scalar-relativistic Hartree-Fock run on neutral C atom interacting with a neutral Br atom in vacuum, ΔE = E_pair − ΣE_atom, lowest electronic state identified (remark: not checked against measurements) finished: interaction energy at a separation of 1.5 Å = 0.386 eV, interaction energy at a separation of 1.6 Å = -0.824 eV